Computed values

Formula & System & Functional & Remark & Apparent activation energy relative to the separated neutral dangling bond and gas-phase NH$_3$ [eV] \\
\hline
Ge DB backed by three Ge atoms near the Ge(001)/GeO$_2$ interface & 0.9 Å into the Ge from interface 1, total charge 0, reaction: among the atoms of Ge• + NH3, a step that breaks Ge-Ge and N-H and forms Ge-H and Ge-N & r2SCAN meta-GGA & one path at one site in one model; a more direct path may be much lower; may include a change elsewhere in the stack; more than one step, with one saddle converged; not checked against measurements & 1.84 \\